{"compound": "ordered Mg0.25Zn0.75O", "space_group": "Pm, no. 6", "method": "mBJ", "average electron effective mass [m₀]": 0.37}